- (21-33) twin in hexagonal close-packed hafnium: r²SCAN (remark: not checked against measurements) single-crystal cleavage work parallel to the boundary planes 4.22 J/m^2